DFT results

CrCu4 (space group I4/m) / LDA / N(E) within ~0.2 eV of E_F: 0.558 states/eV per atom / electron spin polarization in an energy window around E_F: 33.45 % / largest local spin magnetic moment μ_spin: 2.942 Bohr magnetons
Nb3Ru3Ge2Si (space group P31m) / PET-OMat-S (machine-learned potential) / elastic tensor component C44: 90.39 GPa / Poisson's ratio from the Hill-averaged bulk and shear moduli: 0.313 / polycrystalline longitudinal sound velocity: 5.810 km/s / transverse acoustic velocity v_T in polycrystalline form: 3.030 km/s / Debye temperature derived from elastic moduli: 405.4 K
PbSeS (space group P4/mbm) / HISS+SOC / calculated minimum direct energy gap: 1.011 eV
Zn3SSeTe (space group Imm2), [010] axis strained uniaxially by -1.5% / HSE06@PBE / calculated energy gap: 1.90 eV
Ga4AlBP6 (space group P3m1) / PET-OMat-S (machine-learned potential) / elastic tensor component C44: 46.82 GPa / Poisson's ratio from the Hill-averaged bulk and shear moduli: 0.244 / Vickers hardness H_V from an empirical formula: 7.807 GPa / polycrystalline longitudinal sound velocity: 6.511 km/s / transverse acoustic velocity v_T in polycrystalline form: 3.788 km/s / Debye temperature derived from elastic moduli: 466.4 K
HfPdAgAl (space group P-43m) / revTPSS (remark: doubtful: it includes the strain energy of another functional's geometry) / E − E(F-43m ordering): -2.537 meV per atom
InBNP (space group C2/m) / HSE06 (remark: doubtful: it includes the strain energy of another functional's geometry) / ΔE_f: -0.13 eV/atom
Cd4SiGe3N8 (space group P-4) / HSE06 / calculated minimum direct energy gap: 2.514 eV
Sr2HfPtO6 (space group C2/m), under 10 GPa pressure / SOGGA (remark: doubtful) / CBM effective mass: 0.48 m₀
C4S6 (space group P21/c), -3% biaxial strain in the (010) plane, other dimensions held / LDA / calculated energy gap: 1.58 eV
MgNbCo2 (space group Fm-3m) / r2SCAN+SOC / net magnetic moment μ: 0.26 μB per atom
Mo3S4 (space group R-3), -2.25% strain along the [1-100] axis, no transverse cell relaxation / CHGNet 0.3.0 (machine-learned potential) / elastic strain energy: 1.708 meV per atom / uniaxial stress (+ tensile, − compressive): -1.227 GPa
BeCdZnSe3 (space group Imm2) / PET-OMAD-S (machine-learned potential) / bulk modulus B: 62 GPa
Heusler Co2MnGa / LDA / N(E) within ~0.2 eV of E_F: 0.533 states/eV per atom / avg. Fermi velocity v_F: 1.981 10⁵ m/s / electron spin polarization in an energy window around E_F: 83.05 % / largest local spin magnetic moment μ_spin: 2.506 Bohr magnetons / total energy with respect to the P4/mmm structure (form 1): -68.46 meV per atom [observed: ordered moment = 3 μB (L21, for Mn)]
Pd6CuAuIn2 (space group P-1), -0.8% biaxial strain in the (001) plane / HSEsol+SOC / N(E) within ~0.4 eV of E_F: 0.278 states/eV per atom
rocksalt plutonium monobismuthide / MACE-MPA-0 (machine-learned potential) / volume per atom: 33.7 Å^3/atom
Ni4VSi3 (space group Cmm2) / MACE-MPA-0 (machine-learned potential) / lowest zone-center optical phonon frequency (negative if imaginary): 29.06 1/cm
Pb5CdSe3Te3 (space group P3m1) / GFN1-xTB (tight binding) / bulk modulus B: 74 GPa
Al7PAs2Sb4 (space group R3m) / evGW@r2SCAN / calculated energy gap: 1.45 eV
LaSeO (space group Cmce) / MACE-MPA-0 (machine-learned potential) / volume per atom: 21.0 Å^3/atom
In2O (indium suboxide) (space group R-3m) / SCAN / N(E) within ~0.2 eV of E_F: 0.185 states/eV per atom
Cs6BiSbSe6 (space group R3m) / HSE06 / calculated energy gap: 2.46 eV
SnPtO4 (space group Cmmm) / SevenNet-l3i5 (machine-learned potential) / G_Hill: 84.01 GPa / aggregate Young's modulus Y (VRH): 221.0 GPa / Poisson's ratio from the Hill-averaged bulk and shear moduli: 0.315 / polycrystalline longitudinal sound velocity: 5.985 km/s / transverse acoustic velocity v_T in polycrystalline form: 3.109 km/s / Debye temperature derived from elastic moduli: 452.1 K
Y3Ir (space group Cmcm), under 8 GPa pressure / PBEsol / volume per atom: 23.2 Å^3/atom